First-principles data

Task: estimate the HSE result for a beryllium dopant on an aluminum site in corundum (aluminum(III) oxide) (charge 0, spin 1/2, about C1 symmetry, nucleus: Al with 6 O at 1.85 to 1.96 Å, 1.9 Å from the atom with the most spin).
Answer: e²qQ/h of ²⁷Al -2.49 MHz, quadrupolar asymmetry parameter ηQ 0.81, Voronoi spin population of the atom -0.005 electrons, integrated s spin density inside the atomic PAW sphere -0.002 electrons, p contribution to the site's PAW-sphere spin magnetisation -0.004 electrons and d-projected spin magnetization within the atom's PAW sphere -0.001 electrons

Q: What does r2SCAN on HSE06 geometries give for a gallium dopant on an aluminum site adjacent to the nitrogen self-interstitial in w-aluminium nitride (charge +2, spin 1/2, about C1 symmetry, nucleus: Al with 4 N at 1.83 to 2.00 Å, 2.48 Å from the atom with the most spin)?
A: The e²qQ/h of ²⁷Al is 20.5 MHz and the Voronoi spin population of the atom is 0.020 electrons.